- PtNi3Al4 in R3: PBEsol calculated electronic band gap 0.00 eV